First-principles data

MnCu₂Ga (P4/mmm, tetragonal)
functional: rSCAN
remark: not the ground state
magnetic moment: 0.92 Bohr magnetons per atom

ordered AlSe₀.₅S₀.₅ (P2₁/m, monoclinic), on the lattice of Ga2SeS
functional: HSE06+D3(BJ)
theoretical Eg (direct): 2.664 eV
reciprocal of the direction-averaged inverse hole effective mass: 0.542 m0

TaPt₂S₃Se₃ (Cm, monoclinic)
functional: r²SCAN+D3(BJ)
DOS near EF (about ±0.2 eV): 0.482 states/eV per atom

Fr₂PdF₅ (P4/mmm, tetragonal)
functional: r2SCAN
DOS near EF (about ±0.2 eV): 0.073 states/eV per atom